DFT results

K2C6ON8 [Fddd] by DFT-HSE06 -> calculated smallest direct band-gap energy Eg,dir 3.37 eV